{"compound": "ErPd3Ge2", "space_group": "C2/m", "method": "r²SCAN", "remark": "4f moments left out", "magnetic moment per atom [μB/atom]": 0.00}
{"compound": "ordered W0.5Mo0.5Te2", "space_group": "Pmc21", "method": "vdW-DF-cx", "magnetic moment per atom [μB/atom]": 0.00}